First-principles data

| Compound | Case | Method | Remark | Change in mean electron barrier of both interfaces on polarization reversal (Pup − P_down) [eV] |
|---|---|---|---|---|
| parallel-plate capacitor of wurtzite-type Al0.67Sc0.33N(0001) with both Al(111) plates grounded | 8 cation planes thick, ordered alloy with zigzag chains of the rarer cation, fcc Al strained to fit the film, abrupt single-domain model, with 1 N added for each outermost cation at its top interface | PBEsol on r2SCAN+rVV10 geometries | not checked against measurements; an electrode reconstructed; a band edge is near the Fermi level in r2SCAN+rVV10, so carriers may spill into the film | -0.78 |